Calculated properties

Q: What does HSE06+D3(BJ) give for C6H13ClN2 (space group Cmc21) (at 3 GPa) (remark: doubtful)?
A: The hole mass (harmonic mean over directions) is 5.226 m_e.

Q: What does optB88-vdW give for Al2PAs (space group R-3m)?
A: The electron effective mass is 0.21 m_e.

Task: estimate the DFT (r2SCAN) result for W3Mo4 (space group Fmm2, #42) (P = 2 GPa).
Answer: volume 15.7 Å³/atom

Task: estimate the DFT (r2SCAN) result for LaFeSnN (space group P4/nmm, #129) (opposite spins on successive (100) layers).
Answer: volume 18.9 Å³/atom

Task: estimate the PET-OMat-S (machine-learned potential) result for Y3TiCo8 (space group R3m) (remark: without LO-TO splitting).
Answer: highest zone-center phonon 274 cm-1

Task: estimate the rev-vdW-DF2 result for CTe2 (carbon ditelluride) (space group Cmce, #64).
Answer: calculated band gap 0.23 eV

Task: estimate the SOGGA11-X result for CuCdAlS3 (space group Cm, #8).
Answer: calculated band gap 4.02 eV

Q: What does DFT (PBEsol) give for LaCu3O4 (space group Pm-3n, #223) (P = 4 GPa)?
A: The calculated band gap is 0.00 eV.